MgMn5O8 in I-4m2 | r2SCAN+U shifted to the HSE06 gap | photon energy at which the direct absorption coefficient reaches 1 μm⁻¹: 2.83 eV | calculated optical absorption onset relative to E_g: 0.06 eV | photon energy at which the direct absorption coefficient reaches 10 μm⁻¹: 3.61 eV | 589 nm absorption coefficient due to k-conserving transitions: 0.00 per μm | maximum theoretical PV efficiency for a 0.5-micrometer-thick absorber (direct absorption only): 6.1 %
nickelbischofite (NiCl2·6H2O) | r2SCAN+U+rVV10 shifted to the HSE06 gap | photon energy at which the direct absorption coefficient reaches 1 μm⁻¹: 5.47 eV | calculated optical absorption onset relative to E_g: 0.06 eV | photon energy at which the direct absorption coefficient reaches 10 μm⁻¹: 6.60 eV | 589 nm absorption coefficient due to k-conserving transitions: 0.00 per μm | maximum theoretical PV efficiency for a 0.5-micrometer-thick absorber (direct absorption only): 0.0 %